{"formula": "H-phase Ti2CS", "case": "neutral C vacancy", "xc": "r²SCAN", "change of the net moment by a vacancy [μB]": 0.00}
{"formula": "chalcopyrite AgGaS2", "sg": "I-42d", "case": "neutral Ag vacancy", "xc": "r²SCAN", "change of the net moment by a vacancy [μB]": 0.00}